First-principles data

crystal & symmetry & system & theory & remark & result \\
\hline
(01$\bar{1}$2) surface of α-AlF$_{3}$ at its hexacoordinate site & - & ligand transfer F* + Ga(CH3)3 → CH3* + GaF(CH3)2, which hands CH3 to a top Al atom (originally bonded to 6 F), periodic surface cell, 1.92 nm² in area & r2SCAN+rVV10 & - & zero-point correction to the adsorption energy before reaction 0.11 eV; zero-point correction to the reaction energy (from the separated reactants to the separated products) 0.00 eV \\
tetragonal Ta$_{2}$Si (ditantalum silicide) & I4/mcm, #140 & freestanding nanowire (growth direction [100], diameter 0.63 nm), Ta$_{8}$Si$_{4}$ per period, 12 atoms in total & RPBE on rescaled r2SCAN geometries & this method missed its lab check on elements' work functions & work function 3.77 eV \\
B on Ta's site in amorphous Ta50Si20N30 & - & mean over sites & RPBE on r2SCAN geometries & not checked against measurements; a learned potential made the glass; some hops differ from the host atom's; only 1 site gave a value; sites were chosen for an easy hop of the host's atom & binding energy to a neighbouring Ta vacancy (positive if they attract) 0.23 eV; activation energy of the vacancy hop relative to Ta's own (barrier difference less binding) -1.10 eV \\
Si-doped MgZnO$_{2}$ (Pmc2₁) with 3.12% of the Mg sites replaced by Si (6.6×10²⁰ cm⁻³) & - & periodically doped ordered alloy, neutral impurities, r2SCAN cell parameters from before doping, excluding SOC & r2SCAN meta-GGA & not checked against measurements; the Fermi level is uncertain & Fermi level above the conduction band edge 1.099 eV \\